Simulation summary

## CdSSeTe2Zn3 (Cm)
HSE06 hybrid DFT results
mean atomic volume: 26.5 A^3/atom

## KPSn (R3m)
DFT-LDA results
average electron effective mass: 0.29 mₑ

## BiInO6SbSc (R3), 4 GPa
HSE06 hybrid DFT results
calculated VBM–CBM gap: 3.91 eV

## Ag2ZnGeS4 (I-42m)
HSE06 hybrid DFT results
mean atomic volume: 21.8 A^3/atom

## As2BeMgP2Pb2 (P1)
HSE06 hybrid DFT results
formation energy: -0.12 eV/atom

## cubic CdS (F-43m), +2.4% uniaxial deformation along [111], cell otherwise fixed
Stillinger-Weber (force field) results
E_strain: 5.356 meV per atom
uniaxial normal stress (compression negative): 2.845 GPa

## LuHfTaO6 (P42nm)
DFT (PBEsol) results
formation energy: -3.32 eV/atom

## AgAl3Ge2Mg3 (P-62m)
r2SCAN meta-GGA results
formation energy: -0.15 eV/atom